First-principles data

r2SCAN+D3(BJ) gives MgMoN2 (P63/mmc) (+4.5% biaxial strain in the (10-10) plane) an E(ε) − E(0) of 65.85 meV per atom and a mean in-plane stress (negative in compression) of 22.61 GPa. GGA-PBEsol gives Al2GaN2P (#8) (biaxially strained by +2.4% in the (100) plane) an E(ε) − E(0) of 13.27 meV per atom and a mean in-plane stress (negative in compression) of 6.527 GPa. rVV10 gives carbon (#166) (uniaxial [0001] strain of +3.6%) an E(ε) − E(0) of 0.990 meV per atom and a uniaxial stress (tension positive) of 1.398 GPa. GGA-PBEsol gives AlVO4 (F-43m) (+2% biaxial strain in the (001) plane) an E(ε) − E(0) of 3.537 meV per atom and a mean in-plane stress (negative in compression) of 1.384 GPa. DFT-LDA predicts that Al5As3P2 (#119) (biaxially strained by -2% in the (110) plane) has an E(ε) − E(0) of 6.803 meV per atom and a mean in-plane stress (negative in compression) of -2.609 GPa. PET-OMat-S (machine-learned potential) predicts that palmierite-type barium orthovanadate (biaxially strained by -0.5% in the (0001) plane) has an E(ε) − E(0) of 0.285 meV per atom and a mean in-plane stress (negative in compression) of -0.553 GPa. r²SCAN gives AlGaS3 (#9) ([001] axis strained by +1.5%, remaining dimensions unchanged) an E(ε) − E(0) of 1.517 meV per atom and a uniaxial stress (tension positive) of 1.480 GPa. r²SCAN predicts that AuCuRb2Se2 (#12) ([100] axis strained by +2%, remaining dimensions unchanged) has an E(ε) − E(0) of 1.428 meV per atom and a uniaxial stress (tension positive) of 0.642 GPa. PET-OMAD-S (machine-learned potential) predicts that As2NaO7Y (#5) (uniaxial [100] strain of +1%) has an E(ε) − E(0) of 0.313 meV per atom and a uniaxial stress (tension positive) of 0.703 GPa. r²SCAN predicts that Al2GaInP4 (#8) (biaxially strained by -4.5% in the (001) plane, cell otherwise fixed) has an E(ε) − E(0) of 59.71 meV per atom and a mean in-plane stress (negative in compression) of -10.74 GPa. GGA-PBEsol predicts that BiOSe (#139) (uniaxial [001] strain of +2%) has an E(ε) − E(0) of 2.241 meV per atom and a uniaxial stress (tension positive) of 1.887 GPa. vdW-DF3-opt1 predicts that O6Sc2Sr3 (#139) (biaxially strained by +2.4% in the (001) plane) has an E(ε) − E(0) of 11.90 meV per atom and a mean in-plane stress (negative in compression) of 5.370 GPa.